Simulation summary

compound; case; theory; remark; quadrupole coupling C_Q of ⁶⁷Zn [MHz]
amorphous InGaZnO4 of low density (4.75 g/cm³); Zn atom (bonded to 4 O at 1.88 to 2.34 Å), defect-free, quenched sample 8; HSE06 on r2SCAN geometries; "such values missed their lab check; a learned potential made the glass; the sign means little, as η is near 1"; -38.3